According to r2SCAN, an O dangling bond (backed by one Si) near the interface of SiO2 on Si(110) (model 2) (3.6 Å into the amorphous SiO2 from interface 2, Fermi level at the VBM of Si, against H2 molecules) (remark: one site in one model; not checked against measurements) has a formation energy of the charge state -1 defect from the hydrogen-passivated site of 2.47 eV.